Simulation summary

Cs1 H3 S1 Se1 (Pnma, orthorhombic) | HSE06 | magnetization M: 0.00 μB/atom
Au1 O6 Y3(021) slab (Cmmm, orthorhombic) | PBEsol | ionization energy: 5.36 eV
BaLaScOsSiO3 (Pbcm) | r2SCAN | shear modulus G: 60 GPa | modulus of elasticity: 146 GPa
Ag1 O6 Sr4 (C2/c, monoclinic) | HSE06 | computed energy band gap: 1.98 eV